Formula; Symmetry; Method; Result
BiTeI; P3m1, trigonal; r2SCAN with spin–orbit coupling; "hole-band spin splitting 210 meV; spin-splitting energy ΔE (CB) 290 meV; CB spin-splitting coefficient α 3.1 eV Å"
CsYCdBr6; P312, trigonal; r2SCAN with spin–orbit coupling; "hole-band spin splitting 3 meV; spin-splitting energy ΔE (CB) 0.00 meV"
KNaSc2Cl8; P2/m, monoclinic; r2SCAN with spin–orbit coupling; "hole-band spin splitting 0.00 meV; spin-splitting parameter α of the valence band 0.00 eV Å; spin-splitting energy ΔE (CB) 0.00 meV; CB spin-splitting coefficient α 0.00 eV Å"
BaTiS3; Cmc2_1, orthorhombic; r2SCAN with spin–orbit coupling; "hole-band spin splitting 0.00 meV; spin-splitting energy ΔE (CB) 0.00 meV; CB spin-splitting coefficient α 0.07 eV Å"
NiS2; R-3m; r2SCAN with spin–orbit coupling; "hole-band spin splitting 0.00 meV; spin-splitting parameter α of the valence band 0.00 eV Å; spin-splitting energy ΔE (CB) 0.00 meV; CB spin-splitting coefficient α 0.00 eV Å"
K3ThF7; Cm, monoclinic; r2SCAN with spin–orbit coupling; "hole-band spin splitting 23 meV; spin-splitting parameter α of the valence band 0.15 eV Å; spin-splitting energy ΔE (CB) 0.00 meV"
SrCa2PbCl8; P2/m, monoclinic; r2SCAN with spin–orbit coupling; "hole-band spin splitting 0.00 meV; spin-splitting parameter α of the valence band 0.00 eV Å; spin-splitting energy ΔE (CB) 0.00 meV; CB spin-splitting coefficient α 0.00 eV Å"
SnP2O6F2; P-3; r2SCAN with spin–orbit coupling; "hole-band spin splitting 0.00 meV; spin-splitting parameter α of the valence band 0.00 eV Å; spin-splitting energy ΔE (CB) 0.00 meV; CB spin-splitting coefficient α 0.00 eV Å"
Sr3WO6; C2/m, monoclinic; r2SCAN with spin–orbit coupling; "hole-band spin splitting 0.00 meV; spin-splitting parameter α of the valence band 0.00 eV Å; spin-splitting energy ΔE (CB) 0.00 meV; CB spin-splitting coefficient α 0.00 eV Å"
C18H14N4OS; P2_1, monoclinic; r2SCAN with spin–orbit coupling; "hole-band spin splitting 0.00 meV; spin-splitting energy ΔE (CB) 0.00 meV"
CsLiWO4; Cc, monoclinic; r2SCAN with spin–orbit coupling; "hole-band spin splitting 0.00 meV; spin-splitting energy ΔE (CB) 0.00 meV"
KInSnCl6; P312, trigonal; r2SCAN with spin–orbit coupling; "hole-band spin splitting 9 meV; spin-splitting energy ΔE (CB) 0.00 meV"